Calculations on Ti-site-substituted SrTiO3 in the perovskite structure (1 Zr per 4 f.u.) (coherent (001) epilayer on SrRuO3 substrate, SG P4) with r2SCAN+rVV10 (remark: not checked against measurements; functionals give different space groups; for one orientation of the dopants) yield a deformation energy vs. the unstressed lattice of 2.3 meV per formula unit, a mean of the two in-plane principal stresses (tension taken as positive) of -1.3 GPa and an ε_biaxial (positive in tension) of -1.09 %. Calculations on rutile TiO2 with 2 Y for Ti and 1 O vacancy in 8 formula units (lowest arrangement found, (110) film clamped to the lattice of RuO2, space group Cm) with PBEsol (remark: not checked against measurements; the rutile cell is partly reconstructed; for one orientation of the dopants) yield a deformation energy vs. the unstressed lattice of 66.5 meV per formula unit, a mean of the two in-plane principal stresses (tension taken as positive) of -2.2 GPa, a basal-parameter misfit strain imposed on the film plane (+ tensile, − compressive) of -5.93 % and an in-plane epitaxial strain applied through c (positive for tension) of -0.85 %. Calculations on the perovskite polymorph of CaHfO3 ((001) film, +3% epitaxial strain, P21/m structure) with PBEsol (remark: not checked against measurements) yield a deformation energy vs. the unstressed lattice of 117.7 meV per formula unit and a mean of the two in-plane principal stresses (tension taken as positive) of 9.6 GPa. With r2SCAN+rVV10, we obtain for rutile TiO2 with 2 Ga_Ti and 1 V_O per 8-f.u. cell (most energetically favorable configuration examined, (110) film epitaxially constrained to the RuO2 lattice, symmetry P1) (remark: not checked against measurements; for one orientation of the dopants) a deformation energy vs. the unstressed lattice of 61.4 meV per formula unit, a mean of the two in-plane principal stresses (tension taken as positive) of 3.1 GPa, a basal-parameter misfit strain imposed on the film plane (+ tensile, − compressive) of -2.50 % and an in-plane epitaxial strain applied through c (positive for tension) of 4.45 %. Calculations on rutile TiO2 with 2 Al_Ti and 1 V_O per 8-f.u. cell ((100) epilayer, -1% biaxial strain, most stable atomic arrangement identified, sp. gr. P1) with LDA (remark: not checked against measurements) yield a deformation energy vs. the unstressed lattice of 5.3 meV per formula unit and a mean of the two in-plane principal stresses (tension taken as positive) of -2.9 GPa. With PBEsol, we obtain for rutile TiO2 with 2 La_Ti and 1 V_O per 8-f.u. cell ((001) epilayer, +2% biaxial strain, most stable atomic arrangement identified, sp. gr. P1) (remark: not checked against measurements; the rutile cell is partly reconstructed) a deformation energy vs. the unstressed lattice of 17.5 meV per formula unit and a mean of the two in-plane principal stresses (tension taken as positive) of 3.7 GPa. Calculations on rutile TiO2 ((100) film clamped to the lattice of RhO2, space group Pnn2) with r2SCAN+rVV10 (remark: not checked against measurements) yield a deformation energy vs. the unstressed lattice of 69.0 meV per formula unit, a mean of the two in-plane principal stresses (tension taken as positive) of 5.3 GPa, a basal-parameter misfit strain imposed on the film plane (+ tensile, − compressive) of -2.44 % and an in-plane epitaxial strain applied through c (positive for tension) of 4.56 %. With LDA, we obtain for rutile TiO2 (epitaxial (111) film at -3% misfit strain, monoclinic Cm) (remark: not checked against measurements) a deformation energy vs. the unstressed lattice of 80.6 meV per formula unit and a mean of the two in-plane principal stresses (tension taken as positive) of -15.0 GPa. With PBEsol, we obtain for rutile TiO2 with 2 Al_Ti and 1 V_O per 8-f.u. cell (lowest arrangement found, (110) film strained 50% of the way to the lattice of SnO2, space group P1) (remark: not checked against measurements; its symmetry isn't settled) a deformation energy vs. the unstressed lattice of 91.9 meV per formula unit, a mean of the two in-plane principal stresses (tension taken as positive) of 11.8 GPa, a basal-parameter misfit strain imposed on the film plane (+ tensile, − compressive) of 2.43 % and an in-plane epitaxial strain applied through c (positive for tension) of 4.48 %. Calculations on the perovskite polymorph of SrSnO3 ((110) film, 0% epitaxial strain, P-1 structure) with LDA (remark: not checked against measurements; functionals give different space groups) yield a deformation energy vs. the unstressed lattice of 0.2 meV per formula unit and a mean of the two in-plane principal stresses (tension taken as positive) of -0.1 GPa. With LDA, we obtain for Ti-site-substituted SrTiO3 in the perovskite structure (1 Hf per 4 f.u.) (coherent (111) epilayer on SrRuO3 substrate, SG P1) (remark: not checked against measurements; for one orientation of the dopants) a deformation energy vs. the unstressed lattice of 12.1 meV per formula unit, a mean of the two in-plane principal stresses (tension taken as positive) of -3.2 GPa and an ε_biaxial (positive in tension) of -0.99 %. With PBEsol, we obtain for the 4-formula-unit SrTiO3 perovskite supercell with 1 La substituted for Sr and 1 Al for Ti (most energetically favorable configuration examined, (111) film epitaxially constrained to the SrRuO3 lattice, symmetry P1) (remark: not checked against measurements; for one orientation of the dopants) a deformation energy vs. the unstressed lattice of 13.3 meV per formula unit, a mean of the two in-plane principal stresses (tension taken as positive) of 3.5 GPa and an ε_biaxial (positive in tension) of 1.04 %. With PBEsol, we obtain for rutile TiO2 with 1 Mg for Ti and 1 O vacancy in 8 formula units (lowest arrangement found, (110) film clamped to the lattice of SnO2, space group P1) (remark: not checked against measurements; for one orientation of the dopants) a deformation energy vs. the unstressed lattice of 182.4 meV per formula unit, a mean of the two in-plane principal stresses (tension taken as positive) of 11.1 GPa, a basal-parameter misfit strain imposed on the film plane (+ tensile, − compressive) of 3.46 % and an in-plane epitaxial strain applied through c (positive for tension) of 8.01 %. Calculations on perovskite KNbO3 ((001) film at 0% biaxial strain, space group R3m) with LDA (remark: not checked against measurements) yield a deformation energy vs. the unstressed lattice of 0.0 meV per formula unit and a mean of the two in-plane principal stresses (tension taken as positive) of 0.0 GPa. With LDA, we obtain for the perovskite polymorph of SrHfO3 ((111) film, -2% epitaxial strain, P21/c structure) (remark: not checked against measurements) a deformation energy vs. the unstressed lattice of 49.3 meV per formula unit and a mean of the two in-plane principal stresses (tension taken as positive) of -6.5 GPa. With r2SCAN+rVV10, we obtain for TiO2 in the rutile structure with Al on 1 of the Ti sites and H on 1 of the interstitial sites in 8 formula units ((001) epilayer, +2% biaxial strain, most stable atomic arrangement identified, sp. gr. P1) (remark: not checked against measurements) a deformation energy vs. the unstressed lattice of 25.4 meV per formula unit and a mean of the two in-plane principal stresses (tension taken as positive) of 6.1 GPa. Calculations on Al/F co-substituted rutile TiO2 (1 Ti-site Al and 1 O-site F per 8 f.u.) (lowest-energy configuration found, (110) film epitaxially strained to IrO2, space group Cm) with LDA (remark: not checked against measurements) yield a deformation energy vs. the unstressed lattice of 159.1 meV per formula unit, a mean of the two in-plane principal stresses (tension taken as positive) of 9.0 GPa, a basal-parameter misfit strain imposed on the film plane (+ tensile, − compressive) of -2.15 % and an in-plane epitaxial strain applied through c (positive for tension) of 7.73 %. With LDA, we obtain for rutile TiO2 with 2 Ga_Ti and 1 V_O per 8-f.u. cell (epitaxial (001) film at a biaxial strain of 0%, most stable of the arrangements tested, Cm phase) (remark: not checked against measurements) a deformation energy vs. the unstressed lattice of 0.0 meV per formula unit and a mean of the two in-plane principal stresses (tension taken as positive) of 0.0 GPa. With LDA, we obtain for rutile TiO2 with 2 Ga for Ti and 1 O vacancy in 8 formula units (lowest arrangement found, (101) film clamped to the lattice of SnO2, space group P1) (remark: not checked against measurements; for one orientation of the dopants) a deformation energy vs. the unstressed lattice of 112.1 meV per formula unit, a mean of the two in-plane principal stresses (tension taken as positive) of 11.4 GPa, a basal-parameter misfit strain imposed on the film plane (+ tensile, − compressive) of 3.85 % and an in-plane epitaxial strain applied through c (positive for tension) of 8.36 %. Calculations on Ruddlesden-Popper-type Ba3Ti2O7 ((001) film, -2% epitaxial strain, I4/mmm structure) with LDA (remark: not checked against measurements) yield a deformation energy vs. the unstressed lattice of 123.0 meV per formula unit and a mean of the two in-plane principal stresses (tension taken as positive) of -6.6 GPa. With LDA, we obtain for perovskite SrTiO3 ((001) film clamped to the lattice of SrIrO3, space group Ima2) (remark: not checked against measurements; its symmetry isn't settled) a deformation energy vs. the unstressed lattice of 11.3 meV per formula unit, a mean of the two in-plane principal stresses (tension taken as positive) of 2.8 GPa and an ε_biaxial (positive in tension) of 1.05 %. With r2SCAN+rVV10, we obtain for Ruddlesden-Popper-type Ba2TiO4 ((001) film at +2% biaxial strain, space group Cmcm) (remark: not checked against measurements) a deformation energy vs. the unstressed lattice of 40.2 meV per formula unit and a mean of the two in-plane principal stresses (tension taken as positive) of 2.8 GPa. With PBEsol, we obtain for the perovskite polymorph of BaTiO3 ((001) film, -3% epitaxial strain, P4mm structure) (remark: not checked against measurements) a deformation energy vs. the unstressed lattice of 61.9 meV per formula unit and a mean of the two in-plane principal stresses (tension taken as positive) of -6.4 GPa. Calculations on rutile TiO2 with 2 Al_Ti and 1 V_O per 8-f.u. cell (lowest-energy configuration found, (001) film epitaxially strained to RuO2, space group Cm) with r2SCAN+rVV10 (remark: not checked against measurements) yield a deformation energy vs. the unstressed lattice of 13.7 meV per formula unit, a mean of the two in-plane principal stresses (tension taken as positive) of -5.1 GPa and an ε_biaxial (positive in tension) of -1.49 %.